Calculated properties

We ran ωB97M-V//ωB97X-D3(BJ) on gaseous Ru(CO)4(py) (name: tetracarbonyl(pyridine)ruthenium) (remark: not checked against measurements) and found that its ionization energy without geometry relaxation is 7.34 eV, its ionization energy (adiabatic) is 6.35 eV, its electron affinity (vertical) is 0.41 eV, its adiabatic electron affinity for forming the anion as weakly bound fragments is 1.00 eV and its vertical detachment energy of the anion (weakly bound fragments) is 2.57 eV.

When gaseous TeMe(OtBu) (name: (tert-butoxo)(methyl)tellurium) is calculated with r2SCAN-D4//ωB97X-D3(BJ) (remark: not checked against measurements), the ionization energy without geometry relaxation is 7.60 eV, the ionization energy (adiabatic) is 7.27 eV, the adiabatic electron affinity (AEA) is 0.74 eV and the vertical detachment energy (VDE) of the anion is 1.66 eV.

When gaseous Sc(NMe2)3 (name: tris(dimethylamido)scandium) is calculated with B2GP-PLYP-D3(BJ)//ωB97X-D3(BJ) (remark: not checked against measurements), the ionization energy without geometry relaxation is 7.57 eV, the ionization energy (adiabatic) is 7.04 eV, the adiabatic electron affinity (AEA) is 0.26 eV and the vertical detachment energy (VDE) of the anion is 0.49 eV.

We ran PBE0-D3(BJ)//ωB97X-D3(BJ) on gaseous BCl2(iPr-amd) (name: dichloro(N,N'-diisopropylacetamidinato)borane) (remark: not checked against measurements) and found that its ionization energy without geometry relaxation is 8.13 eV, its ionization energy (adiabatic) is 7.86 eV, its adiabatic electron affinity (AEA) is 0.13 eV and its vertical detachment energy (VDE) of the anion is 1.58 eV.

We ran PBE0-D3(BJ)//ωB97X-D3(BJ) on gaseous Nb(O)HEt2 (name: diethylhydridooxoniobium) (remark: not checked against measurements) and found that its ionization energy without geometry relaxation is 8.68 eV, its IE_ad (rearranged cation structure) is 7.01 eV, its adiabatic electron affinity including structural rearrangement of the anion is 0.70 eV and its vertical detachment energy of the rearranged anion is 1.19 eV.

We ran CCSD(T)//ωB97X-D3(BJ) on gaseous LaCl2(OiPr) (name: dichloro(isopropoxo)lanthanum) (remark: not checked against measurements) and found that its ionization energy without geometry relaxation is 10.12 eV, its ionization energy (adiabatic) is 9.28 eV, its electron affinity (vertical) is 0.99 eV, its adiabatic electron affinity (AEA) is 1.07 eV and its vertical detachment energy (VDE) of the anion is 1.21 eV.

When gaseous Y(NH2)(NEtMe)2 (name: amidobis(ethylmethylamido)yttrium) is calculated with PBE0-D3(BJ)//ωB97X-D3(BJ) (remark: not checked against measurements), the ionization energy without geometry relaxation is 6.93 eV, the IE_ad (rearranged cation structure) is 6.57 eV, the adiabatic electron affinity (AEA) is 0.40 eV and the vertical detachment energy (VDE) of the anion is 0.67 eV.

We ran PBE0-D3(BJ)//ωB97X-D3(BJ) on gaseous PMe2(tBu) (name: (tert-butyl)dimethylphosphine) and found that its ionization energy without geometry relaxation is 8.02 eV.

We ran CCSD(T)//ωB97X-D3(BJ) on gaseous V(OMe)3 (name: trimethoxovanadium) (remark: not checked against measurements; a large triples correction) and found that its ionization energy without geometry relaxation is 7.20 eV and its ionization energy (adiabatic) is 6.36 eV.

When gaseous TiF4(CO) (name: carbonyltetrafluorotitanium) is calculated with CCSD(T)//ωB97X-D3(BJ) (remark: not checked against measurements), the ionization energy without geometry relaxation is 14.27 eV, the electron affinity (vertical) is 0.59 eV and the adiabatic electron affinity for forming the anion as weakly bound fragments is 1.62 eV.

We ran CCSD(T)//ωB97X-D3(BJ) on gaseous Cu(OtBu) (name: (tert-butoxo)copper) (remark: not checked against measurements) and found that its ionization energy without geometry relaxation is 8.39 eV, its ionization energy (adiabatic) is 8.22 eV, its electron affinity (vertical) is 1.04 eV, its adiabatic electron affinity (AEA) is 1.08 eV and its vertical detachment energy (VDE) of the anion is 1.22 eV.

When gaseous AlH(NiPr2) (name: (diisopropylamido)hydridoaluminium) is calculated with CCSD(T)//ωB97X-D3(BJ) (remark: not checked against measurements), the ionization energy without geometry relaxation is 7.17 eV, the ionization energy (adiabatic) is 5.88 eV, the electron affinity (vertical) is 0.68 eV, the adiabatic electron affinity (AEA) is 1.18 eV and the vertical detachment energy (VDE) of the anion is 1.45 eV.

We ran CCSD(T)//ωB97X-D3(BJ) on gaseous Ni(CO)2(N2) (name: dicarbonyl(dinitrogen)nickel) (remark: not checked against measurements; a large triples correction) and found that its ionization energy without geometry relaxation is 8.38 eV and its ionization energy (adiabatic) is 7.91 eV.

When gaseous CoCl2(SMe2) (name: dichloro(dimethyl sulfide)cobalt) is calculated with CCSD(T)//ωB97X-D3(BJ) (remark: not checked against measurements), the ionization energy without geometry relaxation is 9.24 eV, the electron affinity (vertical) is 1.67 eV, the adiabatic electron affinity (AEA) is 1.75 eV and the vertical detachment energy (VDE) of the anion is 1.90 eV.

When gaseous NbCl4(NHtBu) (name: (tert-butylamido)tetrachloroniobium) is calculated with PBE0-D3(BJ)//ωB97X-D3(BJ) (remark: not checked against measurements), the ionization energy without geometry relaxation is 9.60 eV, the electron affinity (vertical) is 2.24 eV, the adiabatic electron affinity (AEA) is 2.75 eV and the vertical detachment energy (VDE) of the anion is 3.05 eV.

We ran r2SCAN-D4//ωB97X-D3(BJ) on gaseous Ti(SiH3)(NMe2)3 (name: tris(dimethylamido)(silyl)titanium) (remark: not checked against measurements) and found that its ionization energy without geometry relaxation is 7.53 eV, its IE_ad (rearranged cation structure) is 6.14 eV, its adiabatic electron affinity (AEA) is 0.59 eV and its vertical detachment energy (VDE) of the anion is 1.11 eV.